Formula  System  Theory  Remark  Quadrupole coupling C_Q of ⁶⁷Zn [MHz]  Field-gradient asymmetry η
amorphous oxide of In and Zn in the atomic ratio 1:1  Zn atom (bonded to 4 O at 1.94 to 2.11 Å), defect-free, quenched sample 5  r2SCAN  such values missed their lab check; a learned potential made the glass  19.0  0.20